Formula  Symmetry  Case  Theory  Remark  Formation energy E_f [eV]
AsRh2  Fm-3m  neutral Rh-on-As antisite, 24-site supercell, μ_As at the As-rich limit  r2SCAN  doubtful  4.88
NbS2Se2W  P3m1  neutral vacancy on the Se sublattice (next to 3 W), 24-atom supercell, referenced to the pure elements  MACE-MPA-0 (machine-learned potential)  doubtful: it includes the strain energy of another functional's geometry  2.37
Cd3SSe2  Cm  neutral Cd vacancy (site 4 of 6), 36-atom cell, from the pure elements  PBEsol  doubtful  3.39
In2AlAs2Sb  P3m1  neutral In vacancy (next to 4 As), 24-atom cell, from the pure elements  LDA  doubtful: it includes the strain energy of another functional's geometry  3.03
Ga2In2S3Se  P3m1  neutral S-on-Se antisite, (0001) biaxial strain ε = +1.5%, 32-atom cell, relative to the pure elements  PBE+D3(BJ)  -  -0.35
AlIn2N3  Cmc21  neutral In-on-Al antisite, 36-atom supercell, referenced to the pure elements  SevenNet-l3i5 (machine-learned potential)  -  3.34
C15 ZrZn2  Fd-3m  neutral H interstitial, 24-atom cell, Zn-rich  PET-OMat-S (machine-learned potential)  -  -0.06
Sn2Si3  Cm  neutral O interstitial, 30-atom cell, Si-rich  MACE-MPA-0 (machine-learned potential)  -  -2.01
Pt3TeSe5  P3m1  neutral Pt vacancy (site 2 of 3), 36-atom cell, from the pure elements  PET-OMAD-S (machine-learned potential)  doubtful: it includes the strain energy of another functional's geometry  2.72
Ag4AsSbSr  R3m  neutral As-on-Sb antisite, 28-atom supercell, referenced to the pure elements  PET-MAD-S 1.6 (machine-learned potential)  -  -0.15
ZrTe2  P-3m1  neutral H interstitial, under -0.75% of biaxial strain in the (0001) plane, 27-atom cell, Zr-rich  PET-MAD-S 1.6 (machine-learned potential)  doubtful: it includes the strain energy of another functional's geometry  0.40
GeN4Si2  Cc  neutral Si-on-Ge antisite, 28-atom supercell, referenced to the pure elements  PBE  doubtful: it includes the strain energy of another functional's geometry  -2.87